r²SCAN+rVV10 gives RhIrSe3 in P2_1/c a net moment of 0.00 μB/atom. r²SCAN predicts that a (110) slab of SnGe2O6 in Pbcn has a surface energy of 1.49 J/m2. r²SCAN gives ZnAl2GeSb4 in I-42m an energy of formation of -0.15 eV/atom. r²SCAN predicts that Li3MgHf12N16 in Immm has a volume of 11.2 Å³/atom.